{"formula": "bare RuAl(110)", "case": "surface Ru atom (bonded to 6 Al and 4 Ru, and to F and Si of the adsorbate; level with the adsorbate-free surface's top heavy atom) beside intact adsorbed SiF4, coverage 1.00 per nm²", "xc": "r2SCAN+rVV10", "remark": "partly dissociated, with a bond stretched by over 18%; at best metastable, as a reacted form is lower", "min. Ru-Al bond distance [Å]": 2.55, "largest bond length d(Ru–Al) [Å]": 2.64, "shortest Ru–Ru bond [Å]": 2.95, "max. Ru-Ru bond distance [Å]": 3.06, "r(Ru_surf–F_ads) [Å]": 2.36, "r(Ru_surf–Si_ads) [Å]": 2.77}